First-principles data

| Compound | System | Functional | Remark | Quadrupole coupling C_Q of ¹⁷O [MHz] |
|---|---|---|---|---|
| low-density amorphous InGaZnO4 (5.24 g/cm³) | O atom (bonded to 1 In and 2 Ga; 2.93 Å from the defect) at an O vacancy holding one H (charge +1; as H on metal; the missing O was bonded to 2 In and 1 Ga; nearest metals Ga at 1.8 Å, In at 2.3 Å, In at 2.4 Å, Ga at 3.3 Å and In at 3.4 Å) | HSE06 on r2SCAN geometries | such values missed their lab check; a learned potential made the glass | 4.76 |